Calculated properties

compound  symmetry  case  functional  remark  result
LiAuP2  C2/m  -  HSEsol  -  calculated E_g 0.7 eV
Hf2Zr2N3  R3m  neutral Hf vacancy (3-fold site), 28-atom cell  r2SCAN  -  avg. 1NN radial relaxation around the defect (+ outward, − inward) 0.073 Å; largest host-atom relaxation distance 0.116 Å
Sn2SrGe2  -  (11-20)-cut slab, about 10 Å thick (on the ordered crystal's own axes), with In for the outermost Sn  PBEsol  -  average nearest-neighbor distance 2.811 Å; thickness between the outermost atoms 7.338 Å; substituent–host NN distance in the slab 2.714 Å
CoW2  No. 140  -  SevenNet-l3i5 (machine-learned potential)  -  formation energy -0.1 eV per atom
(100) SrTe2 surface  No. 140  13.8 Å film  N12-SX  -  electron affinity (EA) 3.3 eV
CaY2As2  P4/mbm  (100) surface, 7.8 Å film  r2SCAN  -  VBM depth below vacuum 3.4 eV
Cd7S6Se  No. 1  Hg_{Cd} defect (site 4 of 7), 1 in 14  N12  -  calculated largest gap near E_F 1.041 eV; calculated HOMO-LUMO gap 1.041 eV
zinc aluminum telluride  No. 111  Ga_{Zn} defect, 1 in 4  r2SCAN  -  net spin magnetisation per cell 0.926 Bohr magnetons; maximum spin magnetic moment on a single atom 0.212 Bohr magnetons
BiMnSe2I  No. 12  -  PBEsol  not the ground state  maximum spin magnetic moment on a single atom 4.360 Bohr magnetons
(001) SnAgYTe3 surface  No. 11  9.4 Å film  r2SCAN  -  VBM depth below vacuum 5.3 eV
Co4Hf3Ge4  No. 12  Ti_{Hf} defect (6-fold site), 1 in 9  HSE06  -  density of states N(E) averaged over approximately E_F ± 0.4 eV 0.366 states/eV per atom
Al7Au2Y3  No. 166  Li_{Au} defect, 25% Li  r2SCAN  -  density of states N(E) averaged over approximately E_F ± 0.4 eV 0.351 states/eV per atom